Computed values

Compound, Space group, Method, Remark, E_f [eV atom⁻¹]
tetragonal ZrTiV2Si2, P4mm, DFT-r2SCAN, -, -0.7
monoclinic ScGa2AlO6, C2/m, DFT-PBEsol, -, -2.5
Zn3Ru, P63/mmc, DFT-PBEsol, -, -0.1
tetragonal CaTiV2O8, I-4m2, DFT-PBEsol, -, -2.7
Hf2TiSeS5, Cm, HSE06+D3(BJ), doubtful: it includes the strain energy of another functional's geometry, -1.7
Ca2Pd3Ge, R-3m, SCAN, -, -0.9
rhombohedral La2Sc2InN5, R3m, rev-vdW-DF2, doubtful: it includes the strain energy of another functional's geometry, -1.3
KRbO, P4/nmm, SevenNet-l3i5 (machine-learned potential), -, -0.9
tetragonal Sc5RuAl4, P4/mmm, PET-MAD-S 1.6 (machine-learned potential), -, -0.6
Sc2NbPt6Ni3, C2/m, DFT-HSE06, -, -0.9
trigonal Sn3S2Se2Te2, P3m1, rVV10, -, -0.2
NaLiGa2S4, I-4, GAM, -, -0.9
monoclinic VMo2, C2/m, RPA@r2SCAN, -, -0.1
hexagonal Zr5Zn, P-62m, PET-MAD-S 1.6 (machine-learned potential), -, 0.0
tetragonal Ba2ZrS2Te2, I4/mmm, DFT-r2SCAN, -, -2.0
rhombohedral Ni3Se4O2, R3, r2SCAN+rVV10, -, -0.3
tetragonal KNaSn2Bi2, P4mm, AM05, -, -0.1
rhombohedral In4AlAsSb4, R3m, DFT-PBEsol, -, -0.1
tetragonal AsGaO2S, P4mm, RPA@r2SCAN, -, -1.1
La4Cu2AuGe, Pmm2, DFT-PBEsol, -, -0.5
monoclinic Pb2GeSiS8, C2/m, MACE-MPA-0 (machine-learned potential), -, 0.0
trigonal CsCdGaCl6, P312, DFT-PBEsol, -, -1.4
orthorhombic La2TlTe, Cmcm, DFT-r2SCAN, -, -1.2
orthorhombic TiNbNi, Fmmm, AM05, doubtful: it includes the strain energy of another functional's geometry, -0.2
tetragonal VZnAl2, I-4m2, DFT-HSE06, -, -0.2
orthorhombic Na3TaSe2Po2, Fmm2, PBEsol+SOC, doubtful: it includes the strain energy of another functional's geometry, -0.6
tetragonal Cs2GaF5, P4/mmm, r2SCAN+SOC, -, -3.1
monoclinic Rb2CaPbO4, P2/m, SevenNet-l3i5 (machine-learned potential), -, -1.6
NaAgS, P63/mmc, DFT (LDA), -, -0.6
orthorhombic MgZn3S3Se, Amm2, optB88-vdW, -, -1.1
cubic RhCuAl2, Fm-3m, DFT-PBEsol, -, -0.6
monoclinic Ag6Ga, C2/m, DFT-r2SCAN, -, 0.0